{"formula": "Cu (110), bare", "case": "MoCl5 adsorbed on a full inhibitor layer of (dimethylamino)trimethylsilane (bound by SiMe3(NMe2) → SiC5H14N* + ½ H2; 1.9 per nm²), less one molecule per cell,, 1.08 nm² cell", "xc": "r²SCAN+rVV10", "remark": "the inhibitors move aside, over an unknown barrier", "shortest distance from the molecule's Cl to the surface's Cu [Å]": 2.23, "height of the precursor's Mo above the undisturbed layer's top heavy atom [Å]": -2.5, "net Bader charge of the adsorbed molecule [e]": -1.35}
{"formula": "amorphous HfO₂ with 6.7 OH per 100 Å² of surface", "case": "reaction Hf(NMe2)4 → HfC8H24N4(H)* (in which the surface's O-H bond parts, with what it took from the surface in brackets; Hf(NMe2)4 = tetrakis(dimethylamido)hafnium) at a full inhibitor layer of imidazole (bound by imidazole + OH* → C3H3N2* + H2O; 3.3 per nm²), less one molecule per cell,, 1.19 nm² cell, gas at 10 Pa", "xc": "transition-state theory on r²SCAN+rVV10", "remark": "not checked against measurements; from a constrained structure, not a true saddle; one patch of a glass that a learned potential made; the product can fall back, so it assumes a further step that takes 1 s; with estimated vibrations", "log10 of the net rate per site in s⁻¹, ignoring competing reactions (150 °C)": 2.5, "log10 of the net rate per site in s⁻¹, ignoring competing reactions (250 °C)": -1.9, "log10 of the net rate per site in s⁻¹, ignoring competing reactions (350 °C)": -4.9}
{"formula": "SiOCH model surface of methylated a-SiO₂ (2.8 Si-CH₃/nm², 1.4 OH/nm²)", "case": "trihydrido(trimethylamine)aluminium adsorbed on a full inhibitor layer of (dimethylamino)trimethylsilane (bound by SiMe3(NMe2) + H* → SiC3H9* + C2H7N; 0.7 per nm²), 1.45 nm² cell", "xc": "rev-vdW-DF2//r²SCAN+rVV10", "remark": "not checked against measurements; one patch of a glass that a learned potential made; the slab may have a lower form", "molecular adsorption energy (negative if bound) [eV]": -0.49}
{"formula": "W (110), bare", "case": "reaction Ru(tmm)(CO)3 → C7H5O3Ru* + H* (by C-H scission; Ru(tmm)(CO)3 = tricarbonyl(trimethylenemethane)ruthenium) at a full inhibitor layer of butanethiol (bound by BuSH → C4H9S* + ½ H2; 6.1 per nm²), 1.48 nm² cell, gas at 10 Pa", "xc": "transition-state theory on optB88-vdW//r²SCAN+rVV10", "remark": "not checked against measurements; a structure isn't fully relaxed; from a constrained structure, not a true saddle; the final products' energy is unknown; with estimated vibrations", "log10 of the net rate per site in s⁻¹, ignoring competing reactions (150 °C)": -54.8, "log10 of the net rate per site in s⁻¹, ignoring competing reactions (250 °C)": -45.0, "log10 of the net rate per site in s⁻¹, ignoring competing reactions (350 °C)": -38.3}
{"formula": "NH-terminated TiN(111) (a full NH monolayer on the sites of the next N layer)", "case": "bis(cyclopentadienyl)ruthenium adsorbed, 0.93 nm² cell, gas at 10 Pa", "xc": "transition-state theory on optB88-vdW//r²SCAN+rVV10", "remark": "not checked against measurements", "log10 of the equilibrium fractional coverage by the intact molecule, ignoring reactions (250 °C)": -6.6}
{"formula": "Ru (0001), bare", "case": "reaction [C6H5S]* + Hf(NMe2)4 → NMe2* + [C6H5S]Hf(NMe2)3* (Hf(NMe2)4 = tetrakis(dimethylamido)hafnium) at a full inhibitor layer of benzenethiol (bound by PhSH → C6H5S* + ½ H2; 1.9 per nm²), 1.57 nm² cell", "xc": "r²SCAN+rVV10", "remark": "not checked against measurements", "reaction energy (from the separated reactants to the adsorbed products) [eV]": -0.14}